Q: What does HSE06 give for carbon in an interstitial position (C_i) in N-Si glass (42.9 at.% Si, balance N) (average over sites) (remark: this method missed its lab check in oxides; a learned potential made the glass; only 3 of 6 sites gave a value)?
A: The vertical level above valence band (charge +1 to +2) is -0.15 eV, the vertical level below conduction band (charge +1 to +2) is 4.51 eV, the vertical level above valence band (charge 0 to -1) is 3.94 eV, the vertical level below conduction band (charge 0 to -1) is 0.26 eV, the vertical level above valence band (charge -1 to 0) is 1.40 eV and the vertical level below conduction band (charge -1 to 0) is 2.78 eV.

Q: What does HSE06 give for nickel in an interstitial position (Ni_i) in O0.4545Si0.3636N0.1818 glass (average over sites) (remark: this method missed its lab check in oxides; a learned potential made the glass; HSE06 spreads holes too much in silica)?
A: The vertical level above valence band (charge +1 to 0) is 4.91 eV and the vertical level below conduction band (charge +1 to 0) is 0.61 eV.

Q: What does HSE06 give for interstitial Ag in amorphous HfSiO4 (mean over sites) (remark: this method missed its lab check; a learned potential made the glass; only 3 of 6 sites gave a value)?
A: The vertical level above valence band (charge +2 to +1) is 2.01 eV and the vertical level below conduction band (charge +2 to +1) is 3.98 eV.

Q: What does HSE06 give for a cobalt-on-silicon substitution (Co_Si) in Si0.4N0.4O0.2 glass (average over sites) (remark: this method missed its lab check in oxides; a learned potential made the glass; only 1 of 6 sites gave a value)?
A: The vertical level above valence band (charge 0 to +1) is -0.22 eV and the vertical level below conduction band (charge 0 to +1) is 4.84 eV.

Task: estimate the HSE06 result for a chromium-on-indium substitution (Cr_In) in O0.5714In0.1429Ga0.1429Zn0.1429 glass (average over sites) (remark: this method missed its lab check; a learned potential made the glass; only 3 of 6 sites gave a value; often inside a band).
Answer: vertical level above valence band (charge +2 to +3) -0.57 eV

Q: What does HSE06 give for a copper-on-gallium substitution (Cu_Ga) in O0.6Ga0.4 glass (average over sites) (remark: this method missed its lab check; a learned potential made the glass; only 3 of 6 sites gave a value; often inside a band)?
A: The vertical level above valence band (charge -1 to -2) is 5.19 eV and the vertical level below conduction band (charge -1 to -2) is -1.46 eV.

Task: estimate the HSE06 result for carbon in an interstitial position (C_i) in O0.6667Ti0.3333 glass (average over sites) (remark: this method missed its lab check; a learned potential made the glass; only 1 of 6 sites gave a value).
Answer: vertical level above valence band (charge -1 to -2) 4.37 eV, vertical level below conduction band (charge -1 to -2) -0.10 eV, vertical level above valence band (charge -4 to -3) 2.14 eV and vertical level below conduction band (charge -4 to -3) 2.13 eV

Task: estimate the HSE06 result for a cobalt-on-hafnium substitution (Co_Hf) in O0.6667Hf0.3333 glass (average over sites) (remark: this method missed its lab check; a learned potential made the glass; only 2 of 6 sites gave a value).
Answer: vertical level above valence band (charge -1 to 0) 0.14 eV and vertical level below conduction band (charge -1 to 0) 5.56 eV